First-principles data

formula; symmetry; case; functional; effective mass of electrons [m0]
CdBaAsF; P4/nmm; +1.5% uniaxial strain along [001], other dimensions held; r2SCAN; 0.26
KRb2NF6; Fm-3m; -; LDA; 1.68